NaC9H7O7 (space group P-1), -1.5% uniaxial strain along [001]; r2SCAN+D3(BJ) (remark: doubtful); hole eff. mass (directional harmonic avg.) 2.498 mₑ
orthorhombic SnCl3Br (space group Pmn2_1), 1 GPa; r2SCAN; hole eff. mass (directional harmonic avg.) 1.911 mₑ
hexagonal BeRbAs (space group P6_3/mmc); LDA; hole eff. mass (directional harmonic avg.) 0.289 mₑ
triclinic Ga2MnS2Se2 (space group P1); PBEsol; hole eff. mass (directional harmonic avg.) 0.424 mₑ; Voigt–Reuss–Hill shear modulus 21.45 GPa; aggregate Young's modulus Y (VRH) 54.53 GPa; largest on-site spin moment 4.102 Bohr magnetons; ν (Hill average) 0.271; polycrystalline longitudinal sound velocity 3.948 km/s
α-GaAgO2, uniaxial strain ∥ [0001]: +1.6%; TASK (remark: doubtful); hole eff. mass (directional harmonic avg.) 0.749 mₑ
P4S9 (space group P21/c), +2% uniaxial strain along [100]; r2SCAN+D4 (remark: doubtful); hole eff. mass (directional harmonic avg.) 3.619 mₑ
monoclinic SnZnAl2N4 (space group Pm); mBEEF; hole eff. mass (directional harmonic avg.) 0.589 mₑ
Ba3HfSnO7 (space group I4mm); MS-PBEl (remark: doubtful); hole eff. mass (directional harmonic avg.) 1.575 mₑ
rhombohedral Cd6SnSe5Te2 (space group R3m); PBEsol (remark: doubtful: the gap is so narrow that the bands may be inverted); hole eff. mass (directional harmonic avg.) 0.747 mₑ
MgCd3Te4 (space group P-4m2), on the lattice of MgZn3Te4; vdW-DF-cx; hole eff. mass (directional harmonic avg.) 0.260 mₑ
triclinic C2ClNO (space group P-1), 1.5 GPa; rev-vdW-DF2 (remark: doubtful); hole eff. mass (directional harmonic avg.) 3.698 mₑ
Mg2Pb3Se3S2 (space group Imm2), -1.5% uniaxial strain along [100]; PBEsol; hole eff. mass (directional harmonic avg.) 0.290 mₑ; E_strain 1.332 meV/atom; uniaxial stress (tension positive) -1.142 GPa